We ran DFT (r2SCAN) on tetragonal VFeRh₁₄ in #123 and found that its calculated band gap is 0.00 eV.

When hexagonal ordered Ba₀.₅Ca₀.₅Pt in #187 is calculated with DFT (r2SCAN), the calculated band gap is 0.00 eV.